With MACE-MPA-0 (machine-learned potential), we obtain for MgHg4STe4 in Imm2 (-3% uniaxial strain along [001]) a min. optical phonon freq. at Γ (imag. as negative) of 17.86 cm-1. Calculations on Nb2Ni in Fmmm with HSE06 (remark: without LO-TO splitting) yield a highest-frequency Γ mode without LO–TO splitting of 230 cm-1.